DFT results

amorphous oxide with a metal composition of In:Ga:Zn = 2:3:1, O atom (neighbours Ga at 1.87 Å (which has 4 O), Ga at 1.87 Å (4 O), Ga at 1.92 Å (4 O)), pristine structure from quench run 8, 1 eV line broadening, absolute energy scale set by the measured peak of ZnO | LAK with a full core hole on r2SCAN geometries (remark: not checked against measurements; a learned potential made the glass) | σ_peak (O K-edge absorption, 1st of 3 peaks): 1.37 Mb | O K-edge XAS peak cross-section (peak 2 of 3): 0.62 Mb | O K-edge XAS peak height (absolute cross section, 3rd of 3 peaks): 0.44 Mb
amorphous In-Ga oxide (In:Ga = 1:2), O atom (neighbours Ga at 1.82 Å (which has 5 O), In at 2.10 Å (5 O), In at 2.21 Å (5 O)), defect-free, quenched sample 8, 1 eV broadening, energy scale calibrated to ZnO's measured peak | r2SCAN with a full core hole (remark: not checked against measurements; a learned potential made the glass) | σ_peak (O K-edge absorption, 1st of 4 peaks): 1.27 Mb | O K-edge XAS peak cross-section (peak 2 of 4): 0.94 Mb | O K-edge XAS peak height (absolute cross section, 3rd of 4 peaks): 0.78 Mb | oxygen K-edge X-ray absorption cross section at peak 4 of 4: 0.33 Mb
amorphous oxide with a metal composition of In:Ga:Zn = 1:4:1, O atom (neighbours Ga at 1.91 Å (which has 5 O), Ga at 2.02 Å (4 O), In at 2.32 Å (6 O), In at 2.35 Å (6 O); 1.75 Å from the defect) at an O vacancy (charge +2; the missing O was bonded to 3 Ga; nearest metals Ga at 1.6 Å, Ga at 2.3 Å, Ga at 3.0 Å, Ga at 3.2 Å and Ga at 3.3 Å), spectrum broadened by 1 eV, photon energies calibrated using the experimental ZnO peak | LAK with a full core hole on r2SCAN geometries (remark: not checked against measurements; a learned potential made the glass; includes a lasting rearrangement of the glass) | σ_peak (O K-edge absorption, 1st of 5 peaks): 1.04 Mb | O K-edge XAS peak cross-section (peak 2 of 5): 0.86 Mb | O K-edge XAS peak height (absolute cross section, 3rd of 5 peaks): 0.58 Mb | oxygen K-edge X-ray absorption cross section at peak 4 of 5: 0.63 Mb | oxygen K-edge X-ray absorption cross section at peak 5 of 5: 0.42 Mb
amorphous InGaZnO4 with a low mass density of 4.75 g cm⁻³, O atom (neighbours Zn at 1.82 Å (which has 3 O), In at 2.10 Å (5 O), In at 2.23 Å (5 O); 3.91 Å from the defect) at an O vacancy (charge 0; the missing O was bonded to 3 In and 1 Ga; nearest metals In at 2.0 Å, Ga at 2.0 Å, In at 2.2 Å, In at 2.5 Å and Zn at 3.5 Å), spectrum broadened by 1 eV, photon energies calibrated using the experimental ZnO peak | LAK with a full core hole on r2SCAN geometries (remark: not checked against measurements; a learned potential made the glass) | σ_peak (O K-edge absorption, 1st of 5 peaks): 0.73 Mb | O K-edge XAS peak cross-section (peak 2 of 5): 0.65 Mb | O K-edge XAS peak height (absolute cross section, 3rd of 5 peaks): 0.60 Mb | oxygen K-edge X-ray absorption cross section at peak 4 of 5: 0.43 Mb | oxygen K-edge X-ray absorption cross section at peak 5 of 5: 0.47 Mb